Computed values

PBE0-D3(BJ) predicts that the gas-phase reaction Ni(PF3)3 → Ni(PF3)2 + PF3 has a Ni-L bond length in the reactant (L = leaving ligand, bound through P) of 2.073 angstrom, a total bond order to the leaving ligand (Wiberg-Mayer analysis) of 0.59, a relaxed force constant of the bond that breaks of 193 N/m, a Q_Bader(L), L = leaving ligand, reactant geometry of -0.01 e and a vertical electronic dissociation energy (unrelaxed fragments) of 173 kJ/mol.